DFT results

We ran r²SCAN on interstitial hydrogen in amorphous InGaZnO4 (OH species in charge state -1, O–Ga bond length 1.86 Å, O–In bond length 2.14 Å, nonbonded H···O 1.93 Å to the next O) (remark: a learned potential made the glass; this method's wavenumbers just missed their lab check) and found that its harmonic O-H stretching frequency is 3415 cm⁻¹, its O–H bond distance is 0.982 Å and its Bader charge on H is 0.63 e. We ran r²SCAN+rVV10 on the band of the rock of CH3 bonded to Si (the lower in wavenumber of 2 such; 2 modes per cell) on amorphous SiO2 with 4.1 Si-CH3 per nm² (1.5 nm² cell) (remark: not checked against measurements; one small patch, and a learned potential made the glass) and found that its out-of-plane IR intensity per cell is 1.4 km/mol.